{"compound": "substrate-free ZrO₂ film 6 cation layers thick, cut parallel to the (001) plane of the tetragonal P42/nmc crystal", "system": "Miller indices refer to a 3.6 × 3.6 × 5.2 Å cell, 1 O per 26 Å² cell on each surface replaced by 2 Cl each", "method": "r²SCAN+rVV10", "remark": "not checked against measurements; it may have no barrier to the lower form; only metastable", "average bond length of 2-fold coordinated surface Cl [Å]": 2.63, "average Bader charge of surface Cl_2c [e]": -0.65, "average bond length of 2-fold coordinated surface O [Å]": 1.88, "average Bader charge of surface O_2c [e]": -1.12, "average bond length of 4-fold coordinated surface O [Å]": 2.21, "average Bader charge of surface O_4c [e]": -1.35}